DFT results

ordered Sc4Sn0.5Ge1.5N in Amm2 | HSE03 | computed energy gap 0.00 eV
V7Co(100) in I4/mmm, 10.3 Å thick film | HSE12s | computed energy gap 0.00 eV
ZrTiSn(001) in P4/nmm, 7.7 Å thick film | HSE12 | computed energy gap 0.00 eV
NbMo2Al8 in C2/m | HSE06 | computed energy gap 0.00 eV